We ran r2SCAN on the (114) surface of Hf3Co4Pd2In3 [I4/mmm] and found that its vacuum work function is 4.18 eV.
We ran r2SCAN+rVV10 on the (211) surface plane of intermetallic MnBi [P4/nmm] and found that its vacuum work function is 4.27 eV.
We ran r2SCAN+rVV10 on the (041) surface plane of vanadium telluride VTe3 [Cmcm] and found that its vacuum work function is 4.91 eV.
When the (101) surface plane of Fe1 O3 [Imma] is calculated with r2SCAN, the vacuum work function is 6.45 eV.
When the (110) surface plane of intermetallic VAu4 [I4/m] is calculated with r2SCAN, the vacuum work function is 4.91 eV.
When the (210) surface plane of cubic perovskite SrCoO3 is calculated with r2SCAN, the vacuum work function is 5.02 eV.
We ran r2SCAN+rVV10 on the (010) surface plane of Ge1 Sb2 Zn1 [P21/c] and found that its vacuum work function is 4.69 eV.
We ran r2SCAN on the (11-1) surface of Hf3TiN [C2/m] and found that its vacuum work function is 4.29 eV.
When the (101) surface plane of vanadium manganese boride VMn4B3 [I4/mcm] is calculated with r2SCAN, the vacuum work function is 4.43 eV.
We ran r2SCAN on the (102) surface plane of titanium molybdenum silicide TiMo2Si [P42/mmc] and found that its vacuum work function is 4.31 eV.
We ran r2SCAN on the (100) surface of Ru5PdGa6 [Immm] and found that its vacuum work function is 4.74 eV.
When the (10-17) surface of BiInSe2 [R-3m] is calculated with r2SCAN+rVV10, the vacuum work function is 4.13 eV.
When the (310) surface plane of Ba1 O6 [C2/c] is calculated with r2SCAN, the vacuum work function is 4.97 eV.
We ran r2SCAN on the (10-10) surface of NbV3Cr4Al4 [P-3m1] and found that its vacuum work function is 4.42 eV.
We ran r2SCAN on the (103) surface plane of thorium selenide Th2Se3 [Pnma] and found that its vacuum work function is 3.52 eV.
We ran r2SCAN on the (110) surface plane of intermetallic Mn2CuAl [P4/mmm] and found that its vacuum work function is 4.16 eV.
When the (10-13) surface plane of iron zinc phosphide FeZnP2 [P63/mmc] is calculated with r2SCAN, the vacuum work function is 4.91 eV.
We ran r2SCAN on the (11-22) surface plane of C2 O1 Pb3 Zr6 [P63/mcm] and found that its vacuum work function is 3.29 eV.
When the (13-4) surface of Sc3B4C [C2/m] is calculated with r2SCAN, the vacuum work function is 3.71 eV.
When the (100) surface plane of intermetallic TiW [Fd-3m] is calculated with r2SCAN+rVV10, the vacuum work function is 3.82 eV.
We ran r2SCAN on the (110) surface plane of B2 Be3 Si1 [I-42d] and found that its vacuum work function is 4.87 eV.
We ran r2SCAN on the (100) surface plane of lanthanum cobalt iridium boride LaCo2Ir2B4 [P-4] and found that its vacuum work function is 2.79 eV.
When the (401) surface plane of titanium oxide Ti5O7 [C2/m] is calculated with r2SCAN, the vacuum work function is 2.75 eV.
When the (0001) surface plane of titanium iron gallium carbide Ti2Fe2GaC3 [P63/mmc] (spin polarization neglected) is calculated with PBEsol, the vacuum work function is 4.36 eV.
We ran r2SCAN on the (001) surface of LiPt2Al [I4/mmm] and found that its vacuum work function is 3.47 eV.
We ran r2SCAN on the (111) surface plane of intermetallic HfFe [Cmcm] and found that its vacuum work function is 4.09 eV.
We ran PBEsol on the (110) surface plane of chromium thorium nitride CrTh2N4 [I4/mmm] (spin polarization neglected) and found that its vacuum work function is 3.48 eV.
We ran r2SCAN on the (100) surface of Tb2CdGe2 [P4/mbm] and found that its vacuum work function is 4.02 eV.
When the (113) surface plane of vanadium ruthenium silicide VRu3Si2 [P4/nmm] is calculated with r2SCAN, the vacuum work function is 4.72 eV.
We ran r2SCAN on the (01-11) surface of ScRe2C2 [P-3m1] and found that its vacuum work function is 3.70 eV.
When the (310) surface plane of calcium cobalt palladium silicide Ca2CoPd2Si [C2/m] (spin polarization neglected) is calculated with PBEsol, the vacuum work function is 3.36 eV.
When the (201) surface plane of magnesium iron phosphide MgFe4P2 [Pnnm] is calculated with r2SCAN, the vacuum work function is 4.16 eV.